Calculated properties

Within DFT (r2SCAN), Cd4MgO5 [I-4] is found to have a shear modulus of 21.4 GPa, a Young's modulus of 60.4 GPa, a Poisson ratio of 0.41, a density of 6.02 g/cm³, a hydrostatic bulk modulus of 111 GPa and a universal anisotropy index of 2.6.

Within DFT (r2SCAN), Nb2Mn3Rh [P63/mmc] is found to have a shear modulus of 94.9 GPa, a Young's modulus of 235 GPa, a Poisson ratio of 0.24, a density of 8.43 g/cm³, a hydrostatic bulk modulus of 150 GPa and a universal anisotropy index of 0.04.

Within DFT (r2SCAN), In2La6CO [Fm-3m] is found to have a shear modulus of 41.6 GPa, a Young's modulus of 103 GPa, a Poisson ratio of 0.24, a density of 6.56 g/cm³, a hydrostatic bulk modulus of 64.8 GPa and a universal anisotropy index of 0.03.

Within DFT (r2SCAN), InFe2Y2 [Cmmm] is found to have a shear modulus of 37.5 GPa, a Young's modulus of 95.2 GPa, a Poisson ratio of 0.27, a density of 6.21 g/cm³, a hydrostatic bulk modulus of 68.6 GPa and a universal anisotropy index of 0.78.

Within DFT (r2SCAN), AmNa5O6 [C2/m] is found to have a shear modulus of 40.4 GPa, a Young's modulus of 99.2 GPa, a Poisson ratio of 0.23, a density of 4.98 g/cm³, a hydrostatic bulk modulus of 60.3 GPa and a universal anisotropy index of 0.22.

Experiment gives PbF2 (Pnma) a density of 8.24 g/cm³ (α, orthorhombic) and a bulk modulus of 66 GPa (PbCl2 type). Experiment gives PbF2 (phase not stated) a shear modulus of 22.4 GPa and a Young's modulus of 59.8 GPa. Experiment gives PbF2 (β, Fm-3m) a Poisson's ratio of 0.33. Within DFT (r2SCAN), orthorhombic PbF2 is found to have a shear modulus of 17.1 GPa, a Young's modulus of 46.1 GPa, a Poisson ratio of 0.35, a density of 8.50 g/cm³, a hydrostatic bulk modulus of 51.5 GPa and a universal anisotropy index of 2.1.

Within DFT (r2SCAN), TiHfBa2N4 [P4mm] is found to have a shear modulus of 46.5 GPa, a Young's modulus of 122 GPa, a Poisson ratio of 0.32, a density of 6.83 g/cm³, a hydrostatic bulk modulus of 107 GPa and a universal anisotropy index of 1.7.

Within DFT (r2SCAN), Mn3Ru [Cmcm] is found to have a shear modulus of 59.6 GPa, a Young's modulus of 154 GPa, a Poisson ratio of 0.30, a density of 7.96 g/cm³, a hydrostatic bulk modulus of 126 GPa and a universal anisotropy index of 1.5.

Experiment gives Nb2SrO6 (monoclinic, P21/c) a density of 5.11 g/cm³ (298 K). Nb2SrO6 [Pbam] was studied in DFT (r2SCAN), where its shear modulus equals 55.8 GPa, its Young's modulus equals 146 GPa, its Poisson ratio equals 0.31, its density equals 5.10 g/cm³, its hydrostatic bulk modulus equals 115 GPa and its universal anisotropy index equals 2.0.

Ba6S5 [C2/m] was studied in r2SCAN+rVV10, where its shear modulus equals 21.5 GPa, its Young's modulus equals 53.8 GPa, its Poisson ratio equals 0.25, its density equals 4.21 g/cm³, its hydrostatic bulk modulus equals 36.1 GPa and its universal anisotropy index equals 0.84.

Within DFT (r2SCAN), YCu2Ga5 [Immm] is found to have a shear modulus of 45.6 GPa, a Young's modulus of 118 GPa, a Poisson ratio of 0.29, a density of 7.05 g/cm³, a hydrostatic bulk modulus of 93.3 GPa and a universal anisotropy index of 0.19.

Ir4RuFe [Pmmm] was studied in DFT (r2SCAN), where its shear modulus equals 179 GPa, its Young's modulus equals 454 GPa, its Poisson ratio equals 0.27, its density equals 18.6 g/cm³, its hydrostatic bulk modulus equals 323 GPa and its universal anisotropy index equals 0.50.